Task: estimate the PET-MAD-S 1.6 (machine-learned potential) result for MgZn4Se3Te2 (space group Cm, monoclinic).
Answer: volume 26 Å³/atom

Q: What does DFT-LDA give for ZnAgAl2 (space group P4/mmm)?
A: The density of states within about 0.2 eV of the Fermi level is 0.332 states/eV per atom.